{"formula": "SiGe5P8", "sg": "Pm, no. 6", "xc": "MACE-MPA-0 (machine-learned potential)", "volume per atom [Å3/atom]": 22.6}